Computed values

Formula & Symmetry & Case & Functional & Longest distance from Nb to its first shell of neighbours [Å] & Strain normal to the (010) plane [%] \\
\hline
TaNbN$_{2}$ & Pmm2, orthorhombic & -1% (010) biaxial strain & PBE & 2.233 & 0.571 \\